First-principles data

We ran r2SCAN+rVV10 on TlPdNpS3 [P21/m] and found that its mean atomic volume is 25 Å3/atom.
We ran r2SCAN+rVV10 on AgCdScCl6 [P-31c] and found that its VB1–VB2 splitting is 0.00 eV.